Computed values

According to LDA (VWN), N4 Sc2 Ti3 (No. 164) has a density of states within about 0.2 eV of the Fermi energy of 0.479 states/eV per atom.